| Crystal | Symmetry | Method | Average C Bader charge [e] | Average H Bader charge [e] | Average O Bader charge [e] | Average N Bader charge [e] |
|---|---|---|---|---|---|---|
| C13H12N4O2 | P-1 | r²SCAN+rVV10 | 0.45 | 0.15 | -1.20 | -1.31 |